Computed values

MgZnGa$_{4}$O$_{8}$ (space group R3m), neutral O self-interstitial, 28-atom cell, chemical potentials of the pure elements | r2SCAN+rVV10 | defect formation energy: 2.5 eV
CdAl$_{2}$SnO$_{6}$ (space group R3), neutral Cd vacancy, 40-atom cell, chemical potentials of the pure elements | DFT-PBEsol | defect formation energy: 5.3 eV
Mg$_{5}$ZnO$_{6}$ (space group R32), N-for-O substitution (site 1 of 3), substitution level 1/24 | r2SCAN+rVV10 | net spin moment of the cell: 1 μB | largest spin moment on one atom: 0.658 μB
TaRuCoAl (space group F$\bar{4}$3m), Zn-for-Al substitution, substitution level 1/8 | r2SCAN+rVV10 | substitution energy: 1.1 eV
NaAg$_{2}$PS$_{4}$ (space group I$\bar{4}$2m), neutral Ag-on-Na antisite, 32-atom cell, chemical potentials of the pure elements | DFT-HSE06 (remark: doubtful: it includes the strain energy of another functional's geometry) | defect formation energy: 2.3 eV
BaBePH (space group P3m1) | PET-MAD-S 1.6 (machine-learned potential) | bulk modulus: 61 GPa
Hg$_{7}$Se$_{2}$Te$_{5}$ (space group Cm), neutral Hg vacancy (site 7 of 7), 42-atom cell, chemical potentials of the pure elements | AM05 (remark: doubtful: it includes the strain energy of another functional's geometry) | defect formation energy: 1.7 eV
Co$_{2}$PtPd (110) (space group P4/mmm), 5.6 Å thick film | DFT-r2SCAN | net moment: 1.2 μB per atom
Ti$_{2}$Pt$_{2}$S$_{3}$Se$_{5}$ (space group Pm) | r2SCAN+SOC (remark: doubtful: it includes the strain energy of another functional's geometry) | energy of formation: -0.9 eV per atom
Co$_{4}$ZnGa$_{3}$ (11$\bar{2}$0) (space group R$\bar{3}$m), 8.0 Å thick film | DFT-HSE06 | calculated band gap: 0.0 eV
BeZnS$_{2}$ (space group Pna2$_{1}$), neutral Be vacancy, periodic cell with 32 atoms | DFT-r2SCAN | mean outward shift of the defect site's first shell of neighbours: 0.056 Å | largest shift of a host atom: 0.083 Å
In$_{2}$HfO$_{5}$ (001) (space group Cmcm), 5.4 Å thick film | DFT-r2SCAN | calculated smallest direct gap: 1.860 eV
K$_{2}$TlVSe$_{4}$ (space group I$\bar{4}$2m) | PET-OMat-S (machine-learned potential) | lowest optical phonon at the zone centre (negative if imaginary): 37.74 cm⁻¹
SrPt3Si2 (space group P63/mmc), (10-10) surface, 3.6 Å film | DFT-PBEsol | density of states within about 0.2 eV of the Fermi level: 0.735 states/eV per atom
Sc$_{4}$Te$_{4}$Se (110) (space group C2/m), 15.1 Å thick film | DFT (LDA) | work function: 3.9 eV
Hf$_{2}$ZrIrN (110) (space group Cmcm), 12.4 Å thick film | DFT-PBEsol | surface energy: 2.3 J/m²
SrLa$_{2}$S$_{2}$F$_{4}$ (space group I4/mmm) | SevenNet-l3i5 (machine-learned potential) | energy of formation: -3.4 eV per atom
Sb$_{6}$Se$_{4}$Te$_{5}$ (space group C2/m), nanosheet, layer count 2 | rVV10 | ionization potential: 5.1 eV
YB (space group Cmcm) | DFT (LDA) | calculated band gap: 0.0 eV
RuCo$_{2}$Al (110) (space group Fm$\bar{3}$m), 8.2 Å thick film | PET-OMat-S (machine-learned potential) | surface energy: 2.0 J/m²
Mg$_{3}$ZnGe$_{2}$O$_{8}$ (space group R$\bar{3}$m) | vdW-DF-C09 | volume: 10 Å³ per atom
Pb$_{6}$Cd$_{2}$SeTe$_{7}$ (space group Pm), neutral Cd vacancy (next to 6 Te), periodic cell with 32 atoms | DFT-PBEsol | calculated widest gap near the Fermi level: 0.472 eV | calculated gap between filled and empty levels: 0.000 eV
Sc2Ti2N3 (space group P-1), P substituting for N (next to 3 Sc and 3 Ti), 1 in 15 | r2SCAN+D3(BJ)-ATM (remark: doubtful: it includes the strain energy of another functional's geometry) | substitution energy: 3.2 eV
Sc$_{3}$Zn$_{2}$Ga (11$\bar{2}$0) (space group P$\bar{3}$m1), 7.0 Å thick film | DFT (LDA) (remark: doubtful: it includes the strain energy of another functional's geometry) | surface energy: 1.5 J/m²